Computed values

Compound	Symmetry	Functional	Result
Cu$_{3}$Au$_{8}$Ga$_{2}$	P2/m, #10	r2SCAN	interband ε2 (3 eV) 8.1; interband ε2 (5 eV) 4.5
Zr$_{2}$AuGa$_{2}$	P4/mbm, #127	r2SCAN	interband ε2 (0.5 eV) 29; interband ε2 (0.75 eV) 33; interband ε2 (1 eV) 25; interband ε2 (1.25 eV) 25; interband ε2 (1.5 eV) 23; interband ε2 (2 eV) 21
YHfSi	P4/nmm, #129	r2SCAN	interband ε2 (0.5 eV) 37; interband ε2 (0.75 eV) 34; interband ε2 (1 eV) 26; interband ε2 (1.25 eV) 15; interband ε2 (1.5 eV) 15; interband ε2 (2 eV) 16
BaNbRuAs2	I-4m2	r2SCAN	interband ε2 (3 eV) 11; interband ε2 (5 eV) 8.5
NbO2	P-1	r2SCAN	interband ε2 (0.5 eV) 3.6; interband ε2 (0.75 eV) 4.5; interband ε2 (1 eV) 5.5; interband ε2 (1.25 eV) 5.1; interband ε2 (1.5 eV) 4.9; interband ε2 (2 eV) 6.6
CaRu2Ga2C	P4/mmm	r2SCAN	interband ε2 (0.5 eV) 11; interband ε2 (0.75 eV) 32; interband ε2 (1 eV) 39; interband ε2 (1.25 eV) 28; interband ε2 (1.5 eV) 21; interband ε2 (2 eV) 18
YScPdCu	F-43m	r2SCAN	interband ε2 (0.5 eV) 41; interband ε2 (0.75 eV) 19; interband ε2 (1 eV) 12; interband ε2 (1.25 eV) 7.0; interband ε2 (1.5 eV) 7.4; interband ε2 (2 eV) 8.1
Sc$_{4}$RhAu$_{2}$Zn	R$\bar{3}$m, #166	r2SCAN	interband ε2 (0.5 eV) 69; interband ε2 (0.75 eV) 35; interband ε2 (1 eV) 20; interband ε2 (1.25 eV) 12; interband ε2 (1.5 eV) 9.7; interband ε2 (2 eV) 8.7
Pd$_{6}$Sn$_{2}$P	P$\bar{6}$2m, #189	r2SCAN	interband ε2 (0.5 eV) 29; interband ε2 (0.75 eV) 30; interband ε2 (1 eV) 25; interband ε2 (1.25 eV) 27; interband ε2 (1.5 eV) 32; interband ε2 (2 eV) 27
Ta$_{2}$NiPt	P4mm, #99	r2SCAN	interband ε2 (0.5 eV) 15; interband ε2 (0.75 eV) 27; interband ε2 (1 eV) 34; interband ε2 (1.25 eV) 29; interband ε2 (1.5 eV) 21; interband ε2 (2 eV) 26
MnH2Te2	C2/m	r²SCAN+rVV10	interband ε2 (0.5 eV) 17; interband ε2 (0.75 eV) 5.9; interband ε2 (1 eV) 11; interband ε2 (1.25 eV) 12; interband ε2 (1.5 eV) 7.1; interband ε2 (2 eV) 7.6
SrRhGe2Si	I4mm	r2SCAN	interband ε2 (0.5 eV) 49; interband ε2 (0.75 eV) 57; interband ε2 (1 eV) 44; interband ε2 (1.25 eV) 49; interband ε2 (1.5 eV) 28; interband ε2 (2 eV) 12